DFT results

CoF5Li3 in P21, #4
functional: DFT-HSE06
ΔHf: -2.85 eV per atom

Al2BC in R-3m, #166
functional: DFT-r2SCAN
ΔHf: 0.04 eV per atom